[optB88-vdW//rev-vdW-DF2] detachment of the hexafluoroacetylacetonato ligand from Ru(hfac)(CO)₂ to form Ru(CO)₂ on Ru(0001) (reactant and both products adsorbed), hfac: hexafluoroacetylacetonate (remark: the same calculation in rev-vdW-DF2 missed its lab check; the saddle has no imaginary mode on a rigid slab; the barrier may be too low, as DFT didn't follow the whole path): forward barrier Ea,fwd, referenced to the adsorbed reactant = 0.68 eV
[optB88-vdW//rev-vdW-DF2] MoCl₅* → MoCl₄* + Cl* on Mo(110) precovered with 6.2 O/nm², simulation cell of 1.12 nm² in the surface plane (remark: the same calculation in rev-vdW-DF2 missed its lab check on clean surfaces' barriers; the layer rearranges into a higher form than its reference, and a lower one may exist; it may split as it lands; the saddle has no imaginary mode on a rigid slab): forward barrier Ea,fwd, referenced to the adsorbed reactant = 0.06 eV